Calculated properties

[MS2] monoclinic HfO2 [P21/c] (remark: doubtful: it includes the strain energy of another functional's geometry): formation energy = -3.72 eV per atom; vs experiment: formation enthalpy = -3.9547 eV/atom (monoclinic, 298 K)
[DFT (LDA)] HfZr₃O₈ [#6] (remark: doubtful: it includes the strain energy of another functional's geometry): formation energy = -3.89 eV per atom
[SevenNet-l3i5+D3(BJ) (machine-learned potential)] SnSi₂O₆ [#5]: formation energy = -2.33 eV per atom
[rSCAN] PtCu6Al [R-3m] (remark: doubtful: it includes the strain energy of another functional's geometry): formation energy = -0.12 eV per atom
[SCAN] HgIn₂S₄ [#82] (remark: doubtful: it includes the strain energy of another functional's geometry): formation energy = -0.58 eV per atom
[DFT-PBEsol] Ti₂Al₃ [#166]: formation energy = -0.17 eV per atom
[MACE-MPA-0 (machine-learned potential)] Cd₂Hg₃Se₃Te₂ [#160]: formation energy = -0.34 eV per atom
[DFT (r2SCAN)] rutile GeO₂ (remark: doubtful: it includes the strain energy of another functional's geometry): formation energy = -1.86 eV per atom; vs experiment: formation enthalpy = -580 kJ/mol (α, tetragonal)
[DFT-PBE] Er₆Ni₂Sn [#71]: formation energy = -0.43 eV per atom
[DFT-PBEsol] Ba₂TiZrO₆ [#225]: formation energy = -3.31 eV per atom
[revPBE] Nb₂TaRe [#10] (remark: doubtful: it includes the strain energy of another functional's geometry): formation energy = -0.15 eV per atom
[revPBE] rock-salt TiC [Fm-3m] (remark: doubtful: it includes the strain energy of another functional's geometry): formation energy = -0.87 eV per atom; vs experiment: formation enthalpy = -185 kJ/mol, or -0.959 eV/atom (NaCl type, 298 K)